DFT results

ordered MnIn0.5Ga0.5 (space group P4/mmm) by DFT (PBEsol) -> total magnetic moment per atom 1.26 μB per atom
BaRh2AsP (space group I4mm) by r2SCAN meta-GGA -> average DOS within approximately ±0.2 eV of the Fermi level 0.643 states/eV per atom, direction-averaged Drude plasma frequency 4.071 eV, basal-plane Drude plasma energy ħω_p 4.227 eV, c-axis Drude plasma frequency 3.740 eV, directionally averaged resistivity–mean free path product 14.72 10⁻¹⁶ Ω m², product of resistivity and electron mean free path in the ab plane 13.42 10⁻¹⁶ Ω m²
AlSnO3 (space group P-31m) by r2SCAN meta-GGA -> softest optical mode frequency at q = 0 (negative if unstable) 144.2 cm⁻¹, average lattice thermal conductivity at 300 K 22.32 W/(m K), in-plane (⊥ c) lattice thermal conductivity at 300 K 25.26 W/(m K), c-axis κ_lat at 300 K 16.44 W/(m K), isotopically pure lattice thermal conductivity κ_pure at 300 K, averaged over x, y and z 22.81 W/(m K)
Zn2Ga2O5 (space group R3m), lattice fixed to that of Cd2Ga2O5 by DFT-LDA -> calculated energy band gap 0.62 eV
LiMoOsAl (space group F-43m), (001) in-plane biaxial strain of +2.4% by DFT (PBEsol) (remark: without LO-TO splitting) -> top zone-centre optical mode 470 cm⁻¹
Rb2PoBr6 (space group I4/m) by r2SCAN meta-GGA (remark: without LO-TO splitting) -> top zone-centre optical mode 174 cm⁻¹
potassium auride (space group Fm-3m) by DFT (PBEsol) -> volume per atom 35.6 Å3/atom
VNbC2 (space group I41/amd) by BEEF-vdW -> calculated energy band gap 0.00 eV
MgRh2AgB (space group P4/mmm) by SevenNet-l3i5 (machine-learned potential) -> softest optical mode frequency at q = 0 (negative if unstable) -61.06 cm⁻¹
Co2Sn3Pb (space group Fmm2), at a pressure of 8 GPa by DFT-LDA (remark: without LO-TO splitting) -> top zone-centre optical mode 250 cm⁻¹
Rb4MgP2 (space group R-3m) by SevenNet-0 (machine-learned potential) -> elastic stiffness coefficient c44 5.01 GPa, Poisson's ratio νH in the Hill approximation 0.325, aggregate compressional wave velocity VP 2.885 km s⁻¹, polycrystalline transverse sound velocity 1.469 km s⁻¹, θD from elastic constants 140.6 K
LuZr2N3 (space group P-3m1) by DFT (PBEsol) -> volume per atom 12.1 Å3/atom
CsTlPb2Cl6 (space group R3) by r2SCAN meta-GGA -> orientationally averaged effective hole mass (harmonic average) 0.394 m₀
TaMo2C3 (space group P-6m2) by r2SCAN meta-GGA -> ρ(300 K) 27.5 μΩ·cm
SrBaAgBi (space group F-43m) by DFT-LDA -> aggregate compressional wave velocity VP 2.994 km s⁻¹, polycrystalline transverse sound velocity 1.642 km s⁻¹, θD from elastic constants 171.8 K
Mo4S3SeTe4 (space group P3m1), (0001) in-plane biaxial strain of +0.8% by HSE06 hybrid DFT -> calculated energy band gap 0.00 eV
Cu5ZnAl2 (space group Cmmm) by r2SCAN meta-GGA -> volume per atom 12.4 Å3/atom
Ba2CaS3 (space group Immm) by HSE06 hybrid DFT -> calculated minimum direct energy gap 3.182 eV, orientationally averaged effective hole mass (harmonic average) 0.567 m₀
NiPt3Al8 (space group Pm-3m) by r2SCAN meta-GGA -> volume per atom 16.6 Å3/atom
NbRu2 (space group P-6m2) by WC -> average DOS within approximately ±0.2 eV of the Fermi level 1.017 states/eV per atom
calcium metavanadate (space group C2/m) by G0W0+BSE -> EB of the lowest-lying direct exciton 1.800 eV, lowest bright exciton energy 3.270 eV, real part of the complex refractive index at 589 nm with excitonic effects 2.036
Ag5Ge (space group Amm2) by HSE12 -> average DOS within approximately ±0.4 eV of the Fermi level 0.279 states/eV per atom
MgInBr2Cl (space group P4/mmm), +3% [110] uniaxial strain by r2SCAN meta-GGA -> softest optical mode frequency at q = 0 (negative if unstable) -32.99 cm⁻¹
MoOBr2Cl2 (space group P1) by r²SCAN+D3(BJ) -> highest zone-center phonon frequency of the computed cell 988.1 cm⁻¹, energy relative to the composition-weighted average of MoOCl4 and MoOBr4 in their I4 forms -0.593 meV/atom